Benchmark for Ti5AlSb2 (I4/mcm)

### Lattice constant a
| source | value | notes |
|---|---|---|
| expt. | 10.689 Å | tetragonal |
| DFT-r2SCAN | 10.46 Å | calculated |

### Lattice constant c
| source | value | notes |
|---|---|---|
| expt. | 5.367 Å | tetragonal |
| DFT-r2SCAN | 5.21 Å | calculated |